DFT results

Task: estimate the r2SCAN+rVV10 result for nitrogen at the oxygen position (next to 2 Zr) in barium zirconium tantalum oxide Ba3Zr2TaO9 (P-3m1) (1/18 substitution).
Answer: DOS near EF (about ±0.4 eV) 0.148 states/eV per atom

Task: estimate the AM05 result for tellurium at the sulfur position in Ag2HgSiSSe3 (Cm) (1/4 substitution).
Answer: calculated energy gap between occupied and unoccupied states 0.000 eV

Task: estimate the HISS result for a (001) slab of Sr-Pt-In compound SrPtIn (P2_13) (10.5-Å-thick slab) (remark: doubtful: it includes the strain energy of another functional's geometry).
Answer: surface energy γ 0.78 J m-2

Q: What does HSE06 hybrid DFT give for the strontium rhodium nickel antimonide SrRhNiSb2 (P4/nmm)?
A: The DOS near EF (about ±0.2 eV) is 0.494 states/eV per atom.